Simulation summary

rev-vdW-DF2 gives AuPd2V [P4/mmm, No. 123] a bulk modulus of 184 GPa.
rVV10 predicts that Mo3Se4Te2 [P-3m1] has a bulk modulus of 43 GPa.
DFT (r2SCAN) gives palladium sulfide [P42/mmc, No. 131] a bulk modulus of 111 GPa.
DFT (r2SCAN) gives half-Heusler BiRhHf a bulk modulus of 140 GPa.